Computed values

the reaction CH2CH2OH* → CH2CHOH* + H* on Pt(111) | optB88-vdW//rev-vdW-DF2 (remark: not checked against measurements) | reaction energy with each species adsorbed separately -0.25 eV
amorphous indium zinc oxide with an atomic In:Zn ratio of 2:1, Zn atom (bonded to 4 O at 1.88 to 2.08 Å), defect-free, melt-quenched sample 2 | HSE06 on r2SCAN geometries (remark: such values missed their lab check; a learned potential made the glass) | C_Q(⁶⁷Zn) 32.5 MHz